{"compound": "SrSiAs2(110)", "space_group": "I-42d", "system": "7.5-Å-thick slab", "method": "r2SCAN", "VBM depth below vacuum [eV]": 4.27}
{"compound": "tetragonal double perovskite strontium zinc tungstate(100)", "system": "11.1-Å-thick slab", "method": "LDA", "VBM depth below vacuum [eV]": 5.49}
{"compound": "ordered Ga0.5Al0.5N(100)", "space_group": "Pca21", "system": "13.6-Å-thick slab", "method": "r2SCAN", "VBM depth below vacuum [eV]": 5.84}
{"compound": "Cs3VO2S2(100)", "space_group": "Imm2", "system": "13.0-Å-thick slab", "method": "HISS", "VBM depth below vacuum [eV]": 5.10}
{"compound": "ordered In0.5Al0.5Cl3", "space_group": "C2", "system": "two-dimensional crystal, number of layers: 4", "method": "rVV10", "VBM depth below vacuum [eV]": 7.93}
{"compound": "ordered In0.2Al0.8P(100)", "space_group": "I-4", "system": "4.4-Å-thick slab", "method": "r2SCAN", "VBM depth below vacuum [eV]": 5.86}
{"compound": "BeZnTe2(010)", "space_group": "Pmc21", "system": "21.4-Å-thick slab", "method": "r2SCAN+rVV10", "VBM depth below vacuum [eV]": 5.29}
{"compound": "Pb3Zn2S2Te3(010)", "space_group": "Cm", "system": "6.1-Å-thick slab", "method": "PBEsol", "VBM depth below vacuum [eV]": 4.91}
{"compound": "CsSrCl3", "space_group": "P4/mbm", "system": "(100) surface, 3.9 Å film", "method": "PBEsol+D4+SOC", "VBM depth below vacuum [eV]": 6.35}
{"compound": "ordered InAs0.5Sb0.5(110)", "space_group": "I-42d", "system": "11.2-Å-thick slab", "method": "LDA", "VBM depth below vacuum [eV]": 4.88}
{"compound": "In2GaP2As(010)", "space_group": "Cm", "system": "6.1-Å-thick slab", "method": "LDA", "VBM depth below vacuum [eV]": 5.22}
{"compound": "B8 baria(10-10)", "system": "16.2-Å-thick slab", "method": "PBEsol", "VBM depth below vacuum [eV]": 1.85, "experimental value": "BaO (Fm-3m): ionisation energy 5 eV (photoemission threshold)"}
{"compound": "La2NiTiO6", "space_group": "R-3", "system": "(11-20) surface, 8.3 Å film", "method": "HISS", "remark": "not the ground state", "VBM depth below vacuum [eV]": 6.88}
{"compound": "CsIF", "space_group": "I4/mmm", "system": "(110) surface, 12.3 Å film", "method": "HSE06", "VBM depth below vacuum [eV]": 5.86}
{"compound": "HfGeO4 (hafnium germanate)", "space_group": "P4/nbm", "system": "(100) surface, 12.7-Å-thick slab", "method": "PBEsol", "VBM depth below vacuum [eV]": 7.52}
{"compound": "ε-diindium trisulfide(10-10)", "system": "7.6-Å-thick slab", "method": "PBEsol+D3(BJ)", "VBM depth below vacuum [eV]": 6.19}
{"compound": "YNbO4 (yttrium orthoniobate)", "space_group": "P2/c", "system": "(010) surface, 5.4-Å-thick slab", "method": "HSEsol", "VBM depth below vacuum [eV]": 8.18}
{"compound": "NpSeO5", "system": "Sc_Np in a sheet, 1 of 4 replaced", "method": "r2SCAN", "VBM depth below vacuum [eV]": 7.95}
{"compound": "RbScHgBr6(11-20)", "space_group": "P312", "system": "14.1-Å-thick slab", "method": "HSEsol", "VBM depth below vacuum [eV]": 7.71}
{"compound": "ordered In0.5Ga0.5F3(11-20)", "space_group": "R-3", "system": "5.2-Å-thick slab", "method": "LDA", "VBM depth below vacuum [eV]": 10.13}
{"compound": "FrK2As(110)", "space_group": "Fm-3m", "system": "8.8-Å-thick slab", "method": "r2SCAN+D4", "VBM depth below vacuum [eV]": 2.40}
{"compound": "Ga4BP4Sb(11-20)", "space_group": "R3m", "system": "7.6-Å-thick slab", "method": "LDA", "VBM depth below vacuum [eV]": 5.00}
{"compound": "InSnI3", "space_group": "C2/m", "system": "(001) surface, 11.6 Å film", "method": "HSE06", "VBM depth below vacuum [eV]": 5.82}
{"compound": "Li2SiO3", "space_group": "Cmc21", "system": "(110) surface, 14.0 Å film", "method": "r2SCAN+D3(BJ)", "VBM depth below vacuum [eV]": 6.03}
{"compound": "CaTl2Br4(100)", "space_group": "C2/m", "system": "6.1-Å-thick slab", "method": "r2SCAN+SOC", "VBM depth below vacuum [eV]": 6.52}
{"compound": "CaPS3", "system": "two-dimensional crystal", "method": "PBEsol+D3", "VBM depth below vacuum [eV]": 6.85}
{"compound": "Li2SnO3 (lithium metastannate)", "space_group": "Cmc21", "system": "(100) surface, 15.1-Å-thick slab", "method": "HSE06@PBE", "VBM depth below vacuum [eV]": 7.48}
{"compound": "monoclinic zinc molybdenum oxide(001)", "system": "4.9-Å-thick slab", "method": "LDA", "VBM depth below vacuum [eV]": 8.15}
{"compound": "HfNAt", "space_group": "Pmmn", "system": "two-dimensional crystal, layer count 1", "method": "rev-vdW-DF2", "VBM depth below vacuum [eV]": 5.06}
{"compound": "Li2PdBr6", "space_group": "P-31m", "system": "two-dimensional crystal, number of layers: 3", "method": "r2SCAN+D3(BJ)", "VBM depth below vacuum [eV]": 7.35}
{"compound": "ZnAlPS", "system": "thin film exposing the (11-20) face, thickness ≈ 13 Å, indices referred to the ordered cell, Sb substituted for the outermost P", "method": "TASK", "VBM depth below vacuum [eV]": 5.77}
{"compound": "β-trigermanium tetranitride(10-10)", "system": "13.9-Å-thick slab", "method": "HSE06", "VBM depth below vacuum [eV]": 7.75}